Simulation summary

[PBEsol] Co8Ag (I4/mmm) (remark: doubtful): spin-orbit-induced magnetic anisotropy energy (positive for an easy axis) = 0.058 meV per atom, E_MCA/V (easy axis positive) = 0.842 MJ/m³
[WC] PtCo2 (P-3m1), +2% biaxial strain in the (0001) plane (remark: doubtful): spin-orbit-induced magnetic anisotropy energy (positive for an easy axis) = 0.013 meV per atom, E_MCA/V (easy axis positive) = 0.168 MJ/m³
[rVV10] Cu2RhCo4Ni (P4/mmm), on the lattice of Ir2RhCo4Ni (remark: doubtful): spin-orbit-induced magnetic anisotropy energy (positive for an easy axis) = -0.088 meV per atom, E_MCA/V (easy axis positive) = -1.131 MJ/m³
[SOGGA] Sc2MnCuC (P4/mmm) (remark: not the ground state; doubtful): spin-orbit-induced magnetic anisotropy energy (positive for an easy axis) = -0.063 meV per atom
[PBEsol] HgNiPt4 (P4/mmm), on the lattice of Pt4NiZn (remark: doubtful): spin-orbit-induced magnetic anisotropy energy (positive for an easy axis) = -0.063 meV per atom, E_MCA/V (easy axis positive) = -0.720 MJ/m³
[LDA] Pt2MnSc (P4/mmm) (remark: doubtful): spin-orbit-induced magnetic anisotropy energy (positive for an easy axis) = 0.446 meV per atom, E_MCA/V (easy axis positive) = 4.795 MJ/m³
[WC] NiCo3 (P-6m2) (remark: doubtful: differences from other cells or methods may come from unequal k-meshes, smearings or other settings): spin-orbit-induced magnetic anisotropy energy (positive for an easy axis) = 0.017 meV per atom, E_MCA/V (easy axis positive) = 0.262 MJ/m³
[PBEsol] VCd3 (Pm-3m) (remark: not the ground state): spin-orbit-induced magnetic anisotropy energy (positive for an easy axis) = 0.000 meV per atom, E_MCA/V (easy axis positive) = 0.000 MJ/m³
[PBEsol] Co4Pt4Ge (I4/mmm) (remark: doubtful): spin-orbit-induced magnetic anisotropy energy (positive for an easy axis) = 0.284 meV per atom, E_MCA/V (easy axis positive) = 3.509 MJ/m³
[PBEsol] AuNiCr2 (P4/mmm) (remark: doubtful): spin-orbit-induced magnetic anisotropy energy (positive for an easy axis) = 0.106 meV per atom, E_MCA/V (easy axis positive) = 1.326 MJ/m³
[LDA] Co3FeSc2 (R-3m), -0.8% biaxial strain in the (0001) plane (remark: doubtful): spin-orbit-induced magnetic anisotropy energy (positive for an easy axis) = -0.045 meV per atom, E_MCA/V (easy axis positive) = -0.581 MJ/m³, element-resolved orbital moment for the most magnetic element = 0.042 μ_B, strain-induced change in total energy = 1.568 meV per atom, mean in-plane stress (negative in compression) = -2.472 GPa
[WC] PdPt2Co (P4/mmm) (remark: doubtful): spin-orbit-induced magnetic anisotropy energy (positive for an easy axis) = 1.018 meV per atom, E_MCA/V (easy axis positive) = 11.77 MJ/m³
[PBEsol] Cu2Ag2Co (I4/mmm), -1% biaxial strain in the (001) plane (remark: doubtful): spin-orbit-induced magnetic anisotropy energy (positive for an easy axis) = 0.046 meV per atom, E_MCA/V (easy axis positive) = 0.552 MJ/m³
[PBEsol] AlCoIrMn (P4/nmm), +1.6% uniaxial strain along [001] (remark: doubtful): spin-orbit-induced magnetic anisotropy energy (positive for an easy axis) = 0.352 meV per atom, E_MCA/V (easy axis positive) = 4.498 MJ/m³
[PBEsol] Pt3Fe (I4/mmm), +0.75% biaxial strain in the (001) plane (remark: doubtful): spin-orbit-induced magnetic anisotropy energy (positive for an easy axis) = -0.181 meV per atom, E_MCA/V (easy axis positive) = -2.017 MJ/m³; vs measured: Pt3Fe (chemically disordered, Fm-3m): magnetic anisotropy constant 0.006 MJ/m³ (film, uniaxial Ku, disordered by ion irradiation)
[PBEsol] AgCo3Ca2 (R-3m) (remark: doubtful): spin-orbit-induced magnetic anisotropy energy (positive for an easy axis) = 0.064 meV per atom
[PBEsol] Ni6IrFe (P4/mmm) (remark: doubtful): spin-orbit-induced magnetic anisotropy energy (positive for an easy axis) = 0.248 meV per atom, E_MCA/V (easy axis positive) = 3.596 MJ/m³
[LDA] Mn2Zr2CSn2 (I4/mmm) (remark: doubtful): spin-orbit-induced magnetic anisotropy energy (positive for an easy axis) = 0.035 meV per atom, E_MCA/V (easy axis positive) = 0.364 MJ/m³, element-resolved orbital moment for the most magnetic element = 0.023 μ_B
[PBEsol] MnPtPdNi5 (P4/mmm) (remark: doubtful): spin-orbit-induced magnetic anisotropy energy (positive for an easy axis) = -0.064 meV per atom, E_MCA/V (easy axis positive) = -0.871 MJ/m³
[LDA] CoFeTaTi (F-43m), -3% biaxial strain in the (001) plane, other dimensions held (remark: doubtful): spin-orbit-induced magnetic anisotropy energy (positive for an easy axis) = -0.008 meV per atom, E_MCA/V (easy axis positive) = -0.106 MJ/m³, element-resolved orbital moment for the most magnetic element = 0.017 μ_B, strain-induced change in total energy = 35.66 meV per atom, mean in-plane stress (negative in compression) = -15.72 GPa
[PBEsol] CoPt2Cu3 (Pmmm), +1.5% biaxial strain in the (001) plane (remark: doubtful): spin-orbit-induced magnetic anisotropy energy (positive for an easy axis) = 0.040 meV per atom
[rVV10] ZnPt4Co (P4/mmm) (remark: doubtful): spin-orbit-induced magnetic anisotropy energy (positive for an easy axis) = -0.067 meV per atom, E_MCA/V (easy axis positive) = -0.720 MJ/m³
[LDA] CuPdPtFe (I-4m2) (remark: doubtful): spin-orbit-induced magnetic anisotropy energy (positive for an easy axis) = -0.130 meV per atom
[PBEsol] MoFe2AuN (P4/mmm) (remark: doubtful): spin-orbit-induced magnetic anisotropy energy (positive for an easy axis) = 0.069 meV per atom, E_MCA/V (easy axis positive) = 0.913 MJ/m³
[LDA] Ni2PtCo3Fe2 (Cmmm) (remark: doubtful): spin-orbit-induced magnetic anisotropy energy (positive for an easy axis) = 0.019 meV per atom, E_MCA/V (easy axis positive) = 0.282 MJ/m³
[PBEsol] CuNiPtFe (I-4m2), on the lattice of FePtPdCu (remark: doubtful): spin-orbit-induced magnetic anisotropy energy (positive for an easy axis) = 0.050 meV per atom
[PBEsol] Pd5Mn (Cmmm) (remark: doubtful): spin-orbit-induced magnetic anisotropy energy (positive for an easy axis) = 0.074 meV per atom, E_MCA/V (easy axis positive) = 0.824 MJ/m³
[PBEsol] Au5VAs (P4/mmm), on the lattice of VPd5As (remark: doubtful): spin-orbit-induced magnetic anisotropy energy (positive for an easy axis) = 0.274 meV per atom
[PBEsol] CoRh5 (P-3m1), -0.5% biaxial strain in the (0001) plane (remark: doubtful): spin-orbit-induced magnetic anisotropy energy (positive for an easy axis) = 0.011 meV per atom
[LDA] Au3Cr (Pm-3m), -1% biaxial strain in the (001) plane (remark: doubtful): spin-orbit-induced magnetic anisotropy energy (positive for an easy axis) = 0.074 meV per atom
[rVV10] CuNi4Pt3 (I4/mmm), at 5 GPa (remark: doubtful): spin-orbit-induced magnetic anisotropy energy (positive for an easy axis) = 0.335 meV per atom, E_MCA/V (easy axis positive) = 4.141 MJ/m³
[PBEsol] PtCo3 (P-6m2) (remark: doubtful): spin-orbit-induced magnetic anisotropy energy (positive for an easy axis) = 0.234 meV per atom, E_MCA/V (easy axis positive) = 3.160 MJ/m³; vs measured: PtCo3 (phase not stated): magnetic anisotropy constant 2 MJ/m³ (chemically ordered)